RPBE-D3//r2SCAN+rVV10 run on MeOH adsorbed on GaN(0001), with three Cl for every four top Ga atoms, coverage 0.95 per nm², intact (remark: not checked against measurements; the slab has an unscreened polarization field; at best metastable, as a reacted form is lower in r2SCAN+rVV10) finished: adsorption energy (negative if bound) = -0.26 eV
r2SCAN+rVV10//rev-vdW-DF2 run on CH3 adsorbate on a tetragonal MoSi2(112) slab with Si termination and a pre-existing Mo adlayer of 19.4 atoms nm⁻², simulation cell of 1.24 nm² in the surface plane (remark: the same calculation in rev-vdW-DF2 missed its lab check on clean surfaces; the surface itself rearranges; the layer rearranges into a lower form than its reference) finished: adsorption energy (negative if bound) = -2.99 eV, change in adsorption energy from the clean surface (positive if weaker) = -0.19 eV